Computed values

compound & symmetry & system & method & remark & D(E) averaged from about 0.4 eV below to about 0.4 eV above E$_{F}$ [states/eV per atom] \\
\hline
cubic Hf1 Ni4 Pt1 & F-43m & - & LDA & - & 1.154 \\
monoclinic Cs1 Sb1 Sn1 & C2/m & - & BEEF-vdW & - & 0.190 \\
trigonal C4 Mo1 Si1 Ti2 & P3m1 & Ge$_\text{C}$ (next to 1 Si and 3 Ti), 1 in 16 & WC & - & 0.403 \\
monoclinic Ir1 La4 Pd1 Te2 & P2/m & neutral Te$_\text{Ir}$, 32-atom cell & HSE06 & - & 0.531 \\
cubic Al2 Ni1 & Fm-3m & - & rSCAN & - & 0.434 \\
orthorhombic Cr$_{2}$B & - & - & PBEsol & - & 0.808 \\
MgAuCu2 & P4/mmm & neutral Mg vacancy, 32-atom cell & r2SCAN & - & 0.300 \\
Ta2Nb4C3N3 & P-3m1 & - & HSE06 & - & 0.255 \\
hexagonal Al1 B2 & P6/mmm & O$_\text{B}$, 6.25% O & r2SCAN & - & 0.123 \\
hexagonal Au3 Ni2 Ti3 & P-62m & Ta$_\text{Ti}$, 1 in 9 & HSE06 & doubtful: the average over energy may be far from the value at the Fermi level itself, and can even change the other way & 0.459 \\
hexagonal C1 Si1 Ti2 & P6$_{3}$/mmc & Ga$_\text{Si}$, 1 in 8 & r2SCAN+rVV10 & - & 0.357 \\
monoclinic Ga1 Se2 Te1 Y4 & P2/m & Al$_\text{Ga}$, 1 in 4 & r2SCAN & - & 0.360 \\
YPdAl & Pnma & neutral Al interstitial, 24-atom cell & optB88-vdW & - & 0.559 \\
211 MAX phase Ta$_{2}$AlC & - & neutral V$_\text{Al}$, 32-atom cell & LDA & - & 0.399 \\
tetragonal Ni4 Ru1 & I4/m & neutral C$_\text{i}$, 30-atom cell & PBEsol & doubtful: the average over energy may be far from the value at the Fermi level itself, and can even change the other way & 1.474 \\
Ag7Cu & P4/mmm & neutral Cu vacancy, 32-atom cell & SG4 & - & 0.288 \\